{"compound": "RP-type layered perovskite Ca₄Ti₃O₁₀", "system": "(001) film at +2% biaxial strain, space group Pc, the ideal Ruddlesden-Popper cell's axes a ≤ b", "method": "PBEsol on r2SCAN+rVV10 geometries", "remark": "not checked against measurements; the Ruddlesden-Popper cell can't hold tilts that may lower it", "mean Born effective charge of O along a [e]": -2.83, "mean Born effective charge of O along b [e]": -2.83, "mean Born effective charge of O along c [e]": -2.82}
{"compound": "CaTiO₃ (perovskite, 8 f.u. cell, 2 Sr in place of Ca, 2 Zr in place of Ti)", "system": "single SQS, fully relaxed, space group Cc, pseudocubic a ≤ b ≤ c", "method": "PBEsol on r2SCAN+rVV10 geometries", "remark": "not checked against measurements", "mean Born effective charge of O along a [e]": -2.94, "mean Born effective charge of O along b [e]": -2.94, "mean Born effective charge of O along c [e]": -2.73}
{"compound": "perovskite-type BaZrO₃ co-doped on the Zr sublattice with 1 Ga and 1 Nb per 8 formula units", "system": "most favorable arrangement found, cell and ions relaxed, space group C2/m, referred to pseudo-cubic axes a ≤ b ≤ c", "method": "PBEsol on r2SCAN+rVV10 geometries", "remark": "not checked against measurements; its symmetry isn't settled", "mean Born effective charge of O along a [e]": -2.92, "mean Born effective charge of O along b [e]": -2.92, "mean Born effective charge of O along c [e]": -2.92}
{"compound": "SrHfO₃ (perovskite, 8 f.u. cell, 1 Zn in place of Hf, 2 La in place of Sr)", "system": "stress-free P1 cell, most stable ordering found, pseudocubic frame with a ≤ b ≤ c", "method": "PBEsol on r2SCAN+rVV10 geometries", "remark": "not checked against measurements", "mean Born effective charge of O along a [e]": -2.68, "mean Born effective charge of O along b [e]": -2.72, "mean Born effective charge of O along c [e]": -2.71}